First-principles data

Task: estimate the MACE-MPA-0 (machine-learned potential) result for ZnRuPd6 [P4/mmm].
Answer: C44 88.59 GPa, isotropic Poisson ratio (VRH) 0.326, vL (polycrystal) 4.722 km/s, transverse sound velocity vt of the polycrystalline aggregate 2.401 km/s and elastic Debye temperature θD 324.5 K

Task: estimate the WC result for AgCuInY [F-43m].
Answer: C44 54.30 GPa, isotropic Poisson ratio (VRH) 0.330, vL (polycrystal) 4.260 km/s, transverse sound velocity vt of the polycrystalline aggregate 2.147 km/s and elastic Debye temperature θD 268.5 K

Q: What does CHGNet 0.3.0 (machine-learned potential) give for Co3Ti [I4/mmm]?
A: The C44 is 58.81 GPa and the isotropic Poisson ratio (VRH) is 0.396.

Q: What does MACE-MPA-0 (machine-learned potential) give for In2PSn [P63/mmc]?
A: The C44 is 16.46 GPa, the isotropic Poisson ratio (VRH) is 0.355, the vL (polycrystal) is 3.271 km/s, the transverse sound velocity vt of the polycrystalline aggregate is 1.549 km/s and the elastic Debye temperature θD is 176.6 K.

Task: estimate the SevenNet-0 (machine-learned potential) result for F6Li2Sn [P-31m].
Answer: C44 40.04 GPa, isotropic Poisson ratio (VRH) 0.252, vL (polycrystal) 5.023 km/s, transverse sound velocity vt of the polycrystalline aggregate 2.892 km/s and elastic Debye temperature θD 425.4 K

Q: What does WC give for BiIZn2 [P4/mmm]?
A: The C44 is 24.24 GPa.

Task: estimate the PET-OMat-S (machine-learned potential) result for AgCu2In4 [R-3m].
Answer: C44 22.11 GPa, isotropic Poisson ratio (VRH) 0.354, vL (polycrystal) 3.202 km/s, transverse sound velocity vt of the polycrystalline aggregate 1.523 km/s and elastic Debye temperature θD 183.0 K

Q: What does PET-OMAD-S (machine-learned potential) give for CInSc2Sn [P4/mmm]?
A: The C44 is 41.20 GPa, the isotropic Poisson ratio (VRH) is 0.253, the vL (polycrystal) is 5.189 km/s, the transverse sound velocity vt of the polycrystalline aggregate is 2.986 km/s and the elastic Debye temperature θD is 373.4 K.

Task: estimate the MACE-MPA-0 (machine-learned potential) result for C4MoSiTi2 [P3m1].
Answer: C44 52.62 GPa, isotropic Poisson ratio (VRH) 0.331, vL (polycrystal) 7.554 km/s, transverse sound velocity vt of the polycrystalline aggregate 3.800 km/s and elastic Debye temperature θD 548.0 K

Task: estimate the PET-MAD-S 1.6 (machine-learned potential) result for TaNb6 [I4/mmm].
Answer: C44 6.25 GPa, isotropic Poisson ratio (VRH) 0.447, vL (polycrystal) 3.617 km/s, transverse sound velocity vt of the polycrystalline aggregate 1.119 km/s and elastic Debye temperature θD 144.2 K

Task: estimate the MACE-MPA-0 (machine-learned potential) result for AlMnPd6 [P4/mmm].
Answer: C44 79.33 GPa, isotropic Poisson ratio (VRH) 0.347, vL (polycrystal) 4.604 km/s, transverse sound velocity vt of the polycrystalline aggregate 2.226 km/s and elastic Debye temperature θD 300.8 K

Q: What does DFT (PBEsol) give for Pb4S2SeTe [P3m1]?
A: The C44 is 10.10 GPa.

Task: estimate the EAM (force field) result for PdTi [P4/nmm].
Answer: C44 78.68 GPa and isotropic Poisson ratio (VRH) 0.402

Q: What does MACE-MPA-0 (machine-learned potential) give for Ge4STe3 [R3m]?
A: The C44 is 20.39 GPa, the isotropic Poisson ratio (VRH) is 0.294, the vL (polycrystal) is 3.119 km/s, the transverse sound velocity vt of the polycrystalline aggregate is 1.684 km/s and the elastic Debye temperature θD is 187.3 K.

Q: What does DFT (r2SCAN) give for LuRu [Pm-3m] (at the lattice parameters of ScRu)?
A: The C44 is 77.13 GPa, the isotropic Poisson ratio (VRH) is 0.327, the vL (polycrystal) is 4.814 km/s, the transverse sound velocity vt of the polycrystalline aggregate is 2.442 km/s and the elastic Debye temperature θD is 320.8 K.

Task: estimate the PET-OMat-S (machine-learned potential) result for LiAg2MoO3F3 [R3].
Answer: C44 2.91 GPa, isotropic Poisson ratio (VRH) 0.447, vL (polycrystal) 3.560 km/s, transverse sound velocity vt of the polycrystalline aggregate 1.101 km/s and elastic Debye temperature θD 155.7 K

Q: What does PET-OMat-S (machine-learned potential) give for NiAs-type ScTe [P63/mmc]?
A: The C44 is 56.87 GPa, the isotropic Poisson ratio (VRH) is 0.290, the vL (polycrystal) is 4.397 km/s, the transverse sound velocity vt of the polycrystalline aggregate is 2.391 km/s and the elastic Debye temperature θD is 268.1 K.

Task: estimate the MACE-MPA-0 (machine-learned potential) result for MgHf4Co5 [P4/mmm].
Answer: C44 54.15 GPa, isotropic Poisson ratio (VRH) 0.299, vL (polycrystal) 4.249 km/s, transverse sound velocity vt of the polycrystalline aggregate 2.275 km/s and elastic Debye temperature θD 303.5 K

Q: What does MACE-MPA-0 (machine-learned potential) give for Fe2MgMnN [P4/mmm]?
A: The C44 is 60.07 GPa, the isotropic Poisson ratio (VRH) is 0.265, the vL (polycrystal) is 6.246 km/s, the transverse sound velocity vt of the polycrystalline aggregate is 3.533 km/s and the elastic Debye temperature θD is 518.2 K.

Q: What does PET-OMat-S (machine-learned potential) give for MgRu4Ga3 [R-3m]?
A: The C44 is 56.19 GPa, the isotropic Poisson ratio (VRH) is 0.318, the vL (polycrystal) is 5.299 km/s, the transverse sound velocity vt of the polycrystalline aggregate is 2.735 km/s and the elastic Debye temperature θD is 376.2 K.

Q: What does PET-OMat-S+D3(BJ) (machine-learned potential) give for PbTe2Zn [R3m]?
A: The C44 is 6.27 GPa and the isotropic Poisson ratio (VRH) is 0.313.

Task: estimate the MEAM (force field) result for Ni6Ti7 [R-3m].
Answer: C44 38.00 GPa, isotropic Poisson ratio (VRH) 0.328, vL (polycrystal) 5.834 km/s, transverse sound velocity vt of the polycrystalline aggregate 2.951 km/s and elastic Debye temperature θD 411.6 K

Q: What does PET-OMat-S (machine-learned potential) give for NiPdPt2Sc4 [R-3m]?
A: The C44 is 32.74 GPa, the isotropic Poisson ratio (VRH) is 0.362, the vL (polycrystal) is 4.446 km/s, the transverse sound velocity vt of the polycrystalline aggregate is 2.069 km/s and the elastic Debye temperature θD is 266.9 K.

Q: What does DFT (r2SCAN) give for CoMo4Rh [F-43m]?
A: The C44 is 96.38 GPa, the largest atomic spin magnetic moment is 1.937 μB, the isotropic Poisson ratio (VRH) is 0.325, the vL (polycrystal) is 5.811 km/s, the transverse sound velocity vt of the polycrystalline aggregate is 2.960 km/s and the elastic Debye temperature θD is 396.3 K.